DFT results

Formula & Case & Functional & Remark & Differential reaction energy per molecule between coverages of 4.1 and 4.8 nm⁻² [eV] & Differential reaction energy per molecule between coverages of 4.8 and 5.5 nm⁻² [eV] \\
\hline
amorphous SiO2 film surface with an areal OH density of 4.1/nm² & inhibitor layer of imidazole (bound by imidazole → imidazole*), surface cell area 1.45 nm² & HSE06-D3(BJ)//r²SCAN+rVV10 & r2SCAN+rVV10 missed its lab check on layers' densities and losses; one patch of a glass that a learned potential made; the slab has a lower form; this layer may not form & -0.79 & 0.21 \\